Simulation summary

tetragonal Mn2 Ni5 Si1 [P4/mmm]; DFT (r2SCAN); density: 8.03 g/cm³; energy above competing phases: 56 meV/atom; cohesive energy: 4.62 eV/atom; states at Fermi level: 0.53 per eV per atom